First-principles data

With r²SCANh, we obtain for SrZnOS in P63mc a calculated least direct gap of 3.83 eV, a density of 4.36 g/cm³ and an energy above competing phases of 5 meV/atom. With HSE, we obtain for Na2AuAs in P4_1 a calculated least direct gap of 1.59 eV. Calculations on RbCdHfF7 in Cmcm with r²SCAN yield a calculated least direct gap of 6.02 eV. Calculations on LuCuS2 in R-3m with HSEsol yield a calculated least direct gap of 2.87 eV and a density of 7.00 g/cm³. Calculations on Li2ZnTiO4 in I-4 with HSE yield a calculated least direct gap of 6.47 eV, a density of 3.54 g/cm³ and an energy above competing phases of 30 meV/atom. Calculations on BaCaCdSb2 in Cmc2_1 with HSE yield a calculated least direct gap of 1.04 eV. Calculations on RhTe6Cl3 in R-3c with HSE yield a calculated least direct gap of 0.87 eV. When LuCu3S3 (trigonal, P-3) is measured, the band gap is 1.5 eV (thermal gap from conductivity). Calculations on LuCu3S3 in R-3 with HSE yield a calculated least direct gap of 2.50 eV. Calculations on ordered Rb0.5Na0.5BeF3 in P2_1 with GGA-PBEsol yield a calculated least direct gap of 6.74 eV. With HSE, we obtain for ordered CdGe0.5Si0.5As2 in I-4 a calculated least direct gap of 1.01 eV. With HSEsol, we obtain for MgCdPN3 in Cc a calculated least direct gap of 4.35 eV and a density of 5.07 g/cm³. With HSE, we obtain for Mn3FeSe5 in P1 a calculated least direct gap of 0.28 eV and a density of 4.43 g/cm³. Calculations on Hf2TiN4 in Imma with HSE yield a calculated least direct gap of 1.73 eV. Calculations on CsNiCrF6 in F-43m with GGA-PBE yield a calculated least direct gap of 1.44 eV. With HSE, we obtain for K3SeS2 in P-62m a calculated least direct gap of 2.42 eV. Calculations on BaAg2PbS3 in R3m with HSE yield a calculated least direct gap of 1.79 eV and a density of 6.20 g/cm³.